Crystal & System & Functional & EB(Cu 2p3/2) (EF = 0, calibrated to one experimental line) [eV] & Cu 2p3/2 CLS relative to the substrate component [eV] \\
\hline
bare Cu(110) & surface Cu atom (bonded to 7 Cu; level with the surface's top heavy atom; one of 12 alike) & RPBE ΔSCF on r2SCAN+rVV10 geometries & 932.39 & -0.43 \\